Simulation summary

The band of the symmetric Ge-H stretch of GeH3 bonded to Ge (one mode per cell) at the reacting site before the step GeH3* → GeH* + H2(g) (at two bonded surface atoms (Ge-GeH3 and Ge-H)) on H-terminated Ge(110) (apart from the reaction site) (1.4 nm² cell) was studied in r²SCAN+rVV10, where its harmonic wavenumber equals 2113 1/cm, its ν_anh (Morse estimate) equals 2035 1/cm and its harmonic wavenumber ν̃ of the deuterated analogue (D instead of H) equals 1499 1/cm.

Within B2GP-PLYP-D3(BJ)//ωB97X-D3(BJ), the gas-phase dissociation NiCl2(NMe3) → NiCl2 + NMe3 (remark: not checked against measurements) is found to have a BDE(0 K) of 1.49 eV.